Simulation summary

TPSS gives a sheet of GaSe2 (P-1) (4 layers) an electron affinity (EA) of 4.1 eV.
optB86b-vdW predicts that a (010) slab of orthorhombic Li3BrI2 (Imm2) (13.1 Å thick film) has an electron affinity (EA) of 2.5 eV.
N12 predicts that a sheet of orthorhombic ordered ScOCl0.5Br0.5 (Pmm2) (2L) (remark: doubtful) has an electron affinity (EA) of 4.5 eV.
HSE12s gives a (010) slab of orthorhombic ZnGaNO (Pmc21) (5.6 Å thick film) an electron affinity (EA) of 3.7 eV.
vdW-DF3-opt2 gives a (100) slab of tetragonal RbCaSb (P4/nmm) (10.7 Å thick film) an electron affinity (EA) of 2.6 eV.
r²SCAN+rVV10 predicts that a sheet of monoclinic SnBiSbTe4 (P2/m) (1-layer) has an electron affinity (EA) of 4.2 eV.
HSE06 gives a (100) slab of tetragonal BaGaAlTe4 (P4/nbm) (8.4 Å thick film) an electron affinity (EA) of 3.5 eV.
r²SCAN gives a (010) slab of orthorhombic YAsS (Pnma) (7.5 Å thick film) an electron affinity (EA) of 4.5 eV.
HSE06 predicts that a (110) slab of cubic SrAuBi (F-43m) (12.5 Å thick film) has an electron affinity (EA) of 3.3 eV.
HISS gives a (100) slab of tetragonal Rb2VCl4Br2 (I4/mmm) (10.6 Å thick film) an electron affinity (EA) of 5.4 eV.
r²SCAN+D3(BJ) predicts that a (100) slab of tetragonal ordered Mg0.25Cd0.25Zn0.5O (I-4m2) (4.4 Å thick film) has an electron affinity (EA) of 3.6 eV.
HSE06 gives a (110) slab of tetragonal aluminum nitride (AlN) (P42/mnm) (9.4 Å thick film) an electron affinity (EA) of 2.9 eV. When AlN (phase not stated) is measured, the electron affinity is 1.9 eV (clean surface, approximate).